Simulation summary

Crystal, Space group, Functional, Remark, Computed electronic band gap [eV]
AgBi4Te7, P-3m1, HSE06+D3, -, 0.0
rhombohedral La₃O₆Tb, R3̄, HSE06 hybrid DFT, 4f levels left out, 5.3
hexagonal Ni₃SiTa₂, P6₃/mmc, r2SCAN meta-GGA, -, 0.0
orthorhombic LaTiO₂N (lanthanum titanium oxynitride), I2₁2₁2₁, HSE06+D3, -, 2.3